compound & symmetry & case & theory & remark & result \\
\hline
triclinic MoTlOI$_4$ & P1 & neutral I antisite on the Tl site (I$_\text{Tl}$), supercell of 28 atoms & N12 & not the ground state & net magnetic moment of the simulation cell (spin only) 1.932 μB; maximum atom-resolved spin moment 0.596 μB \\
YbPdZn & - & film with its surfaces parallel to the (001) planes, ~8 Å thick & DFT-HSE06 & - & work function Φ 2.65 eV \\
tetragonal AgGa$_3$As$_2$Se$_2$ & P-4m2 & Pb atom occupying a Ga lattice site (Pb$_\text{Ga}$) (next to 2 As and 2 Se), 1 out of 12 & DFT (LDA) & doubtful: it includes the strain energy of another functional's geometry & substitution energy 1.40 eV \\
Ti5O2 & C2/c & (001) surface, 8.0 Å film & r2SCAN+rVV10 & - & density of states N(E) averaged over approximately E$_F$ ± 0.2 eV 0.810 states/eV per atom \\
tetragonal Sr$_2$TiO$_3$F$_2$ & P4/nmm & - & SevenNet-l3i5 (machine-learned potential) & - & E$_f$ -3.40 eV per atom \\
orthorhombic VRuFePt & Pmmm & Au atom occupying a Pt lattice site (Au$_\text{Pt}$), 1 out of 8 & BEEF-vdW & doubtful: it includes the strain energy of another functional's geometry & substitution energy 1.07 eV \\
orthorhombic Sr$_2$Zn$_3$O$_5$ & Immm & neutral O vacancy (V$_\text{O}$) (site 2 of 3), 50-atom simulation cell, with respect to the elemental phases & DFT-r2SCAN & - & energy of formation 4.48 eV \\
trigonal HgSnSe & P3m1 & - & DFT-PBEsol & - & softest optical mode frequency at q = 0 (negative if unstable) 71.02 cm⁻¹ \\